First-principles data

stannite Cu2HgSnSe4 in I-42m, Ti substituting for Cu, 1 in 8
functional: PBEsol
energy of substitution: -0.42 eV

TaWS3Se, S-site P (P_S) (site 1 of 3) in a sheet, 1/18 substitution
functional: HSE06
remark: doubtful: it includes the strain energy of another functional's geometry
energy of substitution: 1.88 eV

MoCo3Si5 in I-4m2, Co-site Ni (Ni_Co) (next to 8 Si), 1/12 substitution
functional: r2SCAN
energy of substitution: -0.20 eV

SrY3Zn4 in P4/mmm, Sr-site Ba (Ba_Sr), 1/4 substitution
functional: PBEsol
energy of substitution: 0.40 eV

Y2PtCu4Ga3 in P-4m2, Zr substituting for Y, 1 in 8
functional: BEEF-vdW
remark: doubtful: it includes the strain energy of another functional's geometry
energy of substitution: 0.92 eV

HfNb2B4 in Immm, B-site C (C_B) (9-fold site), 1/20 substitution
functional: HSE06
energy of substitution: 1.84 eV

RbPt2S3 in R-3m, Ag substituting for Pt (6-fold site), 1 in 8
functional: PET-OMat-S (machine-learned potential)
energy of substitution: 2.17 eV

lanthanum diselenide (LaSe2) in P21/c, Se-site Bi (Bi_Se) (next to 1 Se), 1/16 substitution
functional: PBEsol
remark: doubtful
energy of substitution: 1.01 eV

NbSiSe in P4/nmm, Si-site Zn (Zn_Si), 1/8 substitution
functional: r2SCAN+D3(BJ)-ATM
energy of substitution: 0.72 eV

NiAs-type scandium monotelluride in P63/mmc, Sc-site Pb (Pb_Sc), 1/24 substitution
functional: PET-OMAD-S (machine-learned potential)
energy of substitution: 2.64 eV

Sc3Rh2In3 in P-62m, Rh-site Ir (Ir_Rh), 1/6 substitution
functional: r2SCAN+SOC
energy of substitution: 0.00 eV

Ba5Bi2OSe in P4/mmm, Sb substituting for Se, 1 in 4
functional: PET-OMat-S (machine-learned potential)
energy of substitution: 1.86 eV

CdSnPSb in P1, Sn-site Bi (Bi_Sn), 1/10 substitution
functional: TM
remark: doubtful: it includes the strain energy of another functional's geometry
energy of substitution: 1.11 eV

VGa2Al8 in P-1, Tl substituting for Ga, 1 in 6
functional: rev-vdW-DF2
remark: doubtful: it includes the strain energy of another functional's geometry
energy of substitution: 1.21 eV

barium nickelate (BaNiO3) in P63mc, Ba-site Sc (Sc_Ba), 1/6 substitution
functional: r2SCAN
remark: doubtful
energy of substitution: 0.77 eV

Ti2PS2 in R-3m, Hf substituting for Ti, 1 in 14
functional: HSE06+D3(BJ)
remark: doubtful: it includes the strain energy of another functional's geometry
energy of substitution: -0.47 eV

TiTaNb2Co8 in P3m1, Co-site Pt (Pt_Co) (site 4 of 4), 1/24 substitution
functional: r2SCAN+rVV10
remark: doubtful: it includes the strain energy of another functional's geometry
energy of substitution: -0.70 eV

ZrNbMn2 in Fm-3m, Nb-site Ta (Ta_Nb), 1/8 substitution
functional: r2SCAN+rVV10
energy of substitution: -0.22 eV

Ir3NiSi2 in P-4m2, Si-site As (As_Si), 1/8 substitution
functional: r2SCAN
energy of substitution: 1.23 eV

Sr2Ir2InSi in P4mm, Sr-site Hf (Hf_Sr) (9-fold site), 1/8 substitution
functional: r2SCAN
energy of substitution: 0.59 eV

PdFeCl4 in I-4, Fe-site Al (Al_Fe), 1/4 substitution
functional: PET-OMat-S (machine-learned potential)
energy of substitution: -2.48 eV

Rh2PtAl in I-4m2, Al-site Pb (Pb_Al), 1/8 substitution
functional: HSE06
energy of substitution: 2.42 eV

In4Ga4P3As5 in Pm, C substituting for As (site 3 of 5), 1 in 10
functional: SCAN+rVV10
remark: doubtful: it includes the strain energy of another functional's geometry
energy of substitution: 2.74 eV

rhombohedral perovskite BiAlO3, Bi-site Se (Se_Bi), 1/8 substitution
functional: PBEsol
energy of substitution: 4.08 eV

Sn7Ge2Si5 in R3m, Ge-site Al (Al_Ge) (next to 1 Si and 3 Sn), 1/6 substitution
functional: r2SCAN+SOC
remark: doubtful: it includes the strain energy of another functional's geometry
energy of substitution: 0.32 eV

Cu3Au-type MnNi3, Mn-site Ti (Ti_Mn), 1/8 substitution
functional: r2SCAN
energy of substitution: -0.78 eV

IrGe4 in P3121, Pt substituting for Ir, 1 in 6
functional: MS0
remark: doubtful: it includes the strain energy of another functional's geometry
energy of substitution: -0.13 eV

MgCdZn4O6 in P3, Zn-site Li (Li_Zn) (site 1 of 2), 1/12 substitution
functional: r2SCAN+SOC
remark: doubtful: it includes the strain energy of another functional's geometry
energy of substitution: 0.99 eV

Ti2TaSb in P42/mmc, Ta-site Nb (Nb_Ta), 1/8 substitution
functional: SevenNet-0 (machine-learned potential)
energy of substitution: -0.24 eV

Ti in P6/mmm, Zn substituting for Ti (11-fold site), 1 in 36
functional: PBEsol
energy of substitution: 0.01 eV

BaAu3Si in P21/m, As substituting for Si, 1 in 6
functional: PBEsol
energy of substitution: 0.30 eV

orthorhombic AgCNS, Ag-site Fe (Fe_Ag), 1/8 substitution
functional: GAM
remark: doubtful: it includes the strain energy of another functional's geometry
energy of substitution: 1.37 eV